Simulation summary

CsBeSb (space group P-6m2) by AM05 -> elastic Debye temperature 222.2 K
CsK3S2 (space group P-4m2) by GAM -> elastic Debye temperature 165.9 K
Ag2HgPbS2Se2 (space group Fmm2) by GGA-PBEsol -> elastic Debye temperature 152.2 K
Al4N3P (space group P3m1) by GGA-PBEsol -> elastic Debye temperature 711.4 K
V2W2C3 (space group Imm2) by GGA-PBEsol -> elastic Debye temperature 618.9 K
BaMg2SbBi (space group P3m1) by r²SCAN -> elastic Debye temperature 229.4 K
Fe2SiGe (space group P4/mmm) by DFT-LDA -> elastic Debye temperature 509.2 K
LaAgO3 (space group Ama2) by revPBE0 -> elastic Debye temperature 372.8 K
GeSiO4 (space group P222_1) by GGA-PBEsol -> elastic Debye temperature 361.5 K
K2TlAsBr6 (space group R3) by GGA-PBEsol -> elastic Debye temperature 122.3 K
TaZnGaMg (space group I-4m2) by HISS -> elastic Debye temperature 342.3 K
LaBiAl2O6 (space group R3) by GGA-PBEsol -> elastic Debye temperature 556.0 K
aluminum vanadate (AlVO4) (space group Cmcm) by GGA-PBEsol -> elastic Debye temperature 656.2 K, hole mass (harmonic mean over directions) 1.871 m_e
KScTe2 (space group R-3m) by GGA-PBEsol -> elastic Debye temperature 220.4 K
TiSi3O8 (space group P2/m) by GGA-PBEsol -> elastic Debye temperature 1048 K
Pb2Sn2Se3Te (space group Cm) by MACE-MPA-0 (machine-learned potential) -> elastic Debye temperature 148.6 K
kesterite copper cadmium germanium sulfide (space group I-4) by GGA-PBEsol -> elastic Debye temperature 311.3 K
Mg2LiInS4 (space group I-42m) by GGA-PBEsol -> elastic Debye temperature 294.3 K
Ba2SrCl6 (space group P-62m) by DFT-LDA -> elastic Debye temperature 258.5 K
Sr2SnSe3 (space group P-3m1) by GGA-PBEsol -> elastic Debye temperature 253.1 K
CdSbP (space group I2_12_12_1) by r²SCAN -> elastic Debye temperature 227.7 K
Pt2PdAu3 (space group P-3m1) by PET-OMAD-S (machine-learned potential) -> elastic Debye temperature 200.7 K
GdTmIn (space group P6_3/mmc) by PET-OMat-S (machine-learned potential) -> elastic Debye temperature 189.7 K
BaMnWO6 (space group P312) by GGA-PBEsol -> elastic Debye temperature 355.6 K
Pb2CdS3 (space group P-3m1) by DFT-LDA -> elastic Debye temperature 236.0 K
In2Ga2As3Sb (space group Amm2) by HSE -> elastic Debye temperature 272.1 K
Ti2ZrRh (space group P4/mmm) by GGA-PBEsol -> elastic Debye temperature 335.9 K
Ti2V2CN3 (space group Cmmm) by GGA-PBEsol -> elastic Debye temperature 933.7 K
BaMgPO4F (space group C2/c) by PBEsol0 -> elastic Debye temperature 373.1 K
VPd (space group P4/mmm) by DFT-LDA -> elastic Debye temperature 473.5 K
Ta2VCo3 (space group R-3m) by GGA-PBEsol -> elastic Debye temperature 448.9 K
Ru2GaAl (space group P4/mmm) by SG4 -> elastic Debye temperature 487.4 K